First-principles data

r²SCAN+rVV10 gives a V_O carrying 2 extra H atoms near the amorphous HfO2/single-layer WS2 interface (1.1 Å into the amorphous HfO2 from interface 1) (remark: one site in one model; one charge is only metastable; the passivant doesn't stay bonded at the defect; the defect moves or rebonds away from this site; the same calculation in HSE06 missed its lab check) a (+4/+3) charge transition level above the VBM of monolayer WS2 of 2.72 eV.